First-principles data

Within PBEsol, Ta₅Nb₃Si₆ (No. 38) is found to have a density of states within about 0.4 eV of the Fermi level of 0.523 states/eV per atom and an energy of mixing from Nb4Si3 and Ta4Si3 in the I4/mmm structure of -0.132 meV/atom.
An In atom occupying a Zn lattice site in HfCuZn (No. 157) (site fraction 1/9) was studied in PBEsol, where its density of states within about 0.4 eV of the Fermi level equals 0.575 states/eV per atom.
The (112̄0) surface plane of BaMgBiH (No. 156) (thickness t = 9.6 Å) was studied in HSE06, where its theoretical band gap equals 2.02 eV.
CaLa2SbN (P4/mmm) was studied in GAM, where its density of states within about 0.4 eV of the Fermi level equals 1.005 states/eV per atom.